Calculated properties

compound & space group & case & theory & remark & result \\
\hline
AsBa$_2$BiCa$_2$O & I4mm, no. 107 & electrons & HSE06 + spin-orbit coupling & - & S (600 K, doping 1e+18 cm⁻³) -332 μV/K; S (600 K, doping 1e+19 cm⁻³) -228 μV/K; S (600 K, doping 1e+20 cm⁻³) -88 μV/K \\
O$_6$PSrV & P2$_1$/c, no. 14 & holes & r²SCAN + spin-orbit coupling & The holes are so heavy that they may hop rather than move in bands, which the calculation assumes & S (600 K, doping 1e+18 cm⁻³) 758 μV/K; S (600 K, doping 1e+19 cm⁻³) 560 μV/K; S (600 K, doping 1e+20 cm⁻³) 362 μV/K; S (600 K, doping 1e+21 cm⁻³) 171 μV/K \\
LiNbO3-type MgTiO3 & R3c & holes & r²SCAN + spin-orbit coupling & - & S (600 K, doping 1e+18 cm⁻³) 809 μV/K; S (600 K, doping 1e+19 cm⁻³) 611 μV/K; S (600 K, doping 1e+20 cm⁻³) 414 μV/K; S (600 K, doping 1e+21 cm⁻³) 227 μV/K \\
O$_5$TaV & P2$_1$/c, no. 14 & holes & r²SCAN + spin-orbit coupling & - & S (600 K, doping 1e+18 cm⁻³) 757 μV/K; S (600 K, doping 1e+19 cm⁻³) 558 μV/K; S (600 K, doping 1e+20 cm⁻³) 360 μV/K; S (600 K, doping 1e+21 cm⁻³) 162 μV/K \\
TlScMo2O8 & P-3m1 & electrons & r²SCAN + spin-orbit coupling & - & S (600 K, doping 1e+18 cm⁻³) -718 μV/K; S (600 K, doping 1e+19 cm⁻³) -520 μV/K; S (600 K, doping 1e+20 cm⁻³) -322 μV/K; S (600 K, doping 1e+21 cm⁻³) -132 μV/K \\
yttrium oxycyanamide & P6$_3$/mmc, no. 194 & electrons & r²SCAN + spin-orbit coupling & - & S (600 K, doping 1e+18 cm⁻³) -579 μV/K; S (600 K, doping 1e+19 cm⁻³) -383 μV/K; S (600 K, doping 1e+20 cm⁻³) -201 μV/K; S (600 K, doping 1e+21 cm⁻³) -98 μV/K \\
O$_{12}$SnV$_4$ & C2, no. 5 & electrons & HSE06 + spin-orbit coupling & The electrons are so heavy that they may hop rather than move in bands, which the calculation assumes & S (600 K, doping 1e+18 cm⁻³) -779 μV/K; S (600 K, doping 1e+19 cm⁻³) -581 μV/K; S (600 K, doping 1e+20 cm⁻³) -382 μV/K; S (600 K, doping 1e+21 cm⁻³) -182 μV/K \\
AuF$_6$Sb & Fm$\bar{3}$m, no. 225 & electrons & r²SCAN + spin-orbit coupling & The undoped crystal's own electrons and holes change the coefficient by 10 μV/K or more up to 10¹⁹ per cm³ at 600 K and up to 10¹⁹ at 900 K, and the second set's often at heavier doping and lower temperature too. Those values hang on the gap, and on giving electrons and holes the same relaxation time. r2SCAN usually makes a gap too narrow. HSE06 gives these bands a gap of 1.70 eV & S (600 K, doping 1e+18 cm⁻³) -298 μV/K; S (600 K, doping 1e+19 cm⁻³) -280 μV/K; S (600 K, doping 1e+20 cm⁻³) -124 μV/K \\
HfO$_5$Y$_2$ & Cmcm, no. 63 & electrons & r²SCAN + spin-orbit coupling & - & S (600 K, doping 1e+18 cm⁻³) -502 μV/K; S (600 K, doping 1e+19 cm⁻³) -307 μV/K; S (600 K, doping 1e+20 cm⁻³) -132 μV/K \\
N$_6$Ta$_3$Y & P2$_1$/m, no. 11 & holes & HSE06 + spin-orbit coupling & - & S (600 K, doping 1e+18 cm⁻³) 595 μV/K; S (600 K, doping 1e+19 cm⁻³) 399 μV/K; S (600 K, doping 1e+20 cm⁻³) 221 μV/K; S (600 K, doping 1e+21 cm⁻³) 90 μV/K \\
AlCoFeTi & F$\bar{4}$3m, no. 216 & electrons & r²SCAN + spin-orbit coupling & The undoped crystal's own electrons and holes change the coefficient by 10 μV/K or more up to 10¹⁹ per cm³ at 600 K and up to 10²⁰ at 900 K, and the second set's often at heavier doping and lower temperature too. Those values, of which some even have their sign reversed, hang on the gap, and on giving electrons and holes the same relaxation time. HSE06 gives these bands a gap of 1.43 eV & S (600 K, doping 1e+18 cm⁻³) 12 μV/K; S (600 K, doping 1e+19 cm⁻³) -296 μV/K; S (600 K, doping 1e+20 cm⁻³) -375 μV/K; S (600 K, doping 1e+21 cm⁻³) -189 μV/K \\
PbCN2 & Pnma & electrons & r²SCAN + spin-orbit coupling & - & S (600 K, doping 1e+18 cm⁻³) -584 μV/K; S (600 K, doping 1e+19 cm⁻³) -386 μV/K; S (600 K, doping 1e+20 cm⁻³) -197 μV/K; S (600 K, doping 1e+21 cm⁻³) -55 μV/K \\
HfOSe & P2$_1$3, no. 198 & electrons & HSE06 + spin-orbit coupling & - & S (600 K, doping 1e+18 cm⁻³) -704 μV/K; S (600 K, doping 1e+19 cm⁻³) -506 μV/K; S (600 K, doping 1e+20 cm⁻³) -312 μV/K; S (600 K, doping 1e+21 cm⁻³) -139 μV/K \\
ordered AgSn$_{0.5}$Si$_{0.5}$S$_2$ & Pmn2$_1$, no. 31 & holes & r²SCAN + spin-orbit coupling & - & S (600 K, doping 1e+18 cm⁻³) 690 μV/K; S (600 K, doping 1e+19 cm⁻³) 491 μV/K; S (600 K, doping 1e+20 cm⁻³) 295 μV/K; S (600 K, doping 1e+21 cm⁻³) 112 μV/K \\
CN$_2$O$_2$Tm$_2$ & P$\bar{3}$m1, no. 164 & electrons & hybrid DFT (HSE06) & - & S (600 K, doping 1e+18 cm⁻³) -542 μV/K; S (600 K, doping 1e+19 cm⁻³) -345 μV/K; S (600 K, doping 1e+20 cm⁻³) -164 μV/K; S (600 K, doping 1e+21 cm⁻³) -46 μV/K \\
Cu$_2$O$_4$ScY & P$\bar{3}$m1, no. 164 & holes & r²SCAN + spin-orbit coupling & - & S (600 K, doping 1e+18 cm⁻³) 866 μV/K; S (600 K, doping 1e+19 cm⁻³) 667 μV/K; S (600 K, doping 1e+20 cm⁻³) 469 μV/K; S (600 K, doping 1e+21 cm⁻³) 268 μV/K \\
SrO & Pm-3m & electrons & r²SCAN + spin-orbit coupling & - & S (600 K, doping 1e+18 cm⁻³) -600 μV/K; S (600 K, doping 1e+19 cm⁻³) -402 μV/K; S (600 K, doping 1e+20 cm⁻³) -211 μV/K; S (600 K, doping 1e+21 cm⁻³) -68 μV/K \\
sodium hydrazinidoborane & P2$_1$/c, no. 14 & electrons & HSE06 + spin-orbit coupling & - & S (600 K, doping 1e+18 cm⁻³) -684 μV/K; S (600 K, doping 1e+19 cm⁻³) -486 μV/K; S (600 K, doping 1e+20 cm⁻³) -290 μV/K; S (600 K, doping 1e+21 cm⁻³) -113 μV/K \\
yttrium tetraboride & P4/mbm, no. 127 & electrons & r²SCAN + spin-orbit coupling & The undoped crystal's own electrons and holes change the coefficient by 10 μV/K or more up to 10²¹ per cm³ at 300 K, up to 10²¹ at 600 K and up to 10²¹ at 900 K, and the second set's often at heavier doping and lower temperature too. Those values, of which some even have their sign reversed, hang on the overlap, and on giving electrons and holes the same relaxation time. r2SCAN can close a real gap. HSE06 gives these bands no gap & S (600 K, doping 1e+18 cm⁻³) 2 μV/K; S (600 K, doping 1e+19 cm⁻³) 2 μV/K; S (600 K, doping 1e+20 cm⁻³) 2 μV/K; S (600 K, doping 1e+21 cm⁻³) -6 μV/K \\
O$_7$PbTi$_3$ & P2$_1$/m, no. 11 & electrons & r²SCAN + spin-orbit coupling & - & S (600 K, doping 1e+18 cm⁻³) -758 μV/K; S (600 K, doping 1e+19 cm⁻³) -560 μV/K; S (600 K, doping 1e+20 cm⁻³) -362 μV/K; S (600 K, doping 1e+21 cm⁻³) -165 μV/K \\
ordered CuBSe$_{0.5}$S$_{1.5}$ & C2, no. 5 & holes & r²SCAN + spin-orbit coupling & - & S (600 K, doping 1e+18 cm⁻³) 648 μV/K; S (600 K, doping 1e+19 cm⁻³) 451 μV/K; S (600 K, doping 1e+20 cm⁻³) 269 μV/K; S (600 K, doping 1e+21 cm⁻³) 137 μV/K \\
NaLi2PO4 & Pnma & holes & r²SCAN + spin-orbit coupling & The holes are so heavy that they may hop rather than move in bands, which the calculation assumes & S (600 K, doping 1e+18 cm⁻³) 841 μV/K; S (600 K, doping 1e+19 cm⁻³) 643 μV/K; S (600 K, doping 1e+20 cm⁻³) 445 μV/K; S (600 K, doping 1e+21 cm⁻³) 248 μV/K \\
H$_6$InNO$_6$P$_2$ & P6$_3$mc, no. 186 & holes & r²SCAN + spin-orbit coupling & - & S (600 K, doping 1e+18 cm⁻³) 702 μV/K; S (600 K, doping 1e+19 cm⁻³) 503 μV/K; S (600 K, doping 1e+20 cm⁻³) 305 μV/K; S (600 K, doping 1e+21 cm⁻³) 111 μV/K \\
zinc oxide & P6$_3$mc, no. 186 & electrons & HSE06 + spin-orbit coupling & - & S (600 K, doping 1e+19 cm⁻³) -215 μV/K; S (600 K, doping 1e+20 cm⁻³) -70 μV/K \\
BaO$_5$Y$_2$Zn & Pnma, no. 62 & holes & HSE06 + spin-orbit coupling & - & S (600 K, doping 1e+18 cm⁻³) 673 μV/K; S (600 K, doping 1e+19 cm⁻³) 475 μV/K; S (600 K, doping 1e+20 cm⁻³) 280 μV/K; S (600 K, doping 1e+21 cm⁻³) 98 μV/K \\
CuS$_7$SiY$_3$ & P6$_3$, no. 173 & electrons & r²SCAN + spin-orbit coupling & - & S (600 K, doping 1e+18 cm⁻³) -605 μV/K; S (600 K, doping 1e+19 cm⁻³) -408 μV/K; S (600 K, doping 1e+20 cm⁻³) -214 μV/K; S (600 K, doping 1e+21 cm⁻³) -42 μV/K \\
AgSSe$_2$SrY & Cmcm, no. 63 & holes & r²SCAN + spin-orbit coupling & - & S (600 K, doping 1e+18 cm⁻³) 604 μV/K; S (600 K, doping 1e+19 cm⁻³) 407 μV/K; S (600 K, doping 1e+20 cm⁻³) 225 μV/K; S (600 K, doping 1e+21 cm⁻³) 97 μV/K \\
α-quartz-type GaAsO4 & P3121 & holes & HSE06 + spin-orbit coupling & The holes are so heavy that they may hop rather than move in bands, which the calculation assumes & S (600 K, doping 1e+18 cm⁻³) 868 μV/K; S (600 K, doping 1e+19 cm⁻³) 669 μV/K; S (600 K, doping 1e+20 cm⁻³) 471 μV/K; S (600 K, doping 1e+21 cm⁻³) 271 μV/K \\
lithium orthoniobate & Pmn2$_1$, no. 31 & holes & r²SCAN + spin-orbit coupling & The holes are so heavy that they may hop rather than move in bands, which the calculation assumes & S (600 K, doping 1e+18 cm⁻³) 888 μV/K; S (600 K, doping 1e+19 cm⁻³) 690 μV/K; S (600 K, doping 1e+20 cm⁻³) 492 μV/K; S (600 K, doping 1e+21 cm⁻³) 297 μV/K \\
Cu2HgO4 & I41/a & holes & r²SCAN + spin-orbit coupling & The undoped crystal's own electrons and holes change the coefficient by 10 μV/K or more up to 10²⁰ per cm³ at 600 K and up to 10²¹ at 900 K, and the second set's often at heavier doping and lower temperature too. Those values, of which some even have their sign reversed, hang on the gap, and on giving electrons and holes the same relaxation time. r2SCAN usually makes a gap too narrow. HSE06 gives these bands a gap of 1.58 eV & S (600 K, doping 1e+18 cm⁻³) -266 μV/K; S (600 K, doping 1e+19 cm⁻³) -8 μV/K; S (600 K, doping 1e+20 cm⁻³) 376 μV/K; S (600 K, doping 1e+21 cm⁻³) 209 μV/K \\
pyrite-type palladium diarsenide & - & holes & r²SCAN + spin-orbit coupling & The undoped crystal's own electrons and holes change the coefficient by 10 μV/K or more up to 10²¹ per cm³ at 300 K, up to 10²¹ at 600 K and up to 10²¹ at 900 K, and the second set's often at heavier doping and lower temperature too. Those values hang on the overlap, and on giving electrons and holes the same relaxation time. r2SCAN can close a real gap. HSE06 gives these bands no gap & S (600 K, doping 1e+18 cm⁻³) 21 μV/K; S (600 K, doping 1e+19 cm⁻³) 22 μV/K; S (600 K, doping 1e+20 cm⁻³) 26 μV/K; S (600 K, doping 1e+21 cm⁻³) 53 μV/K \\
Hg$_3$Se$_2$Te & Cc, no. 9 & electrons & HSE06 + spin-orbit coupling & - & S (600 K, doping 1e+18 cm⁻³) -68 μV/K; S (600 K, doping 1e+19 cm⁻³) -83 μV/K \\